Compound & Case & Theory & Remark & Free-surface segregation energy from an interstitial site in bulk Al3Sc (negative if bound) (solute on the SiC fracture surface) [eV] \\
\hline
interstitial F at the coincidence interface of Al3Sc(111) with Si-terminated 3C-SiC(111) & one solute atom per 1.16 nm², matched at 4:13 surface cells, rotated by 13.9°, SiC strained by 4.1% and 4.1% & r2SCAN & not checked against measurements; an idealized interface, with no sites tried inside the SiC; the conductor would break within itself first; includes a transfer of charge that parted faces wouldn't have & -3.63 \\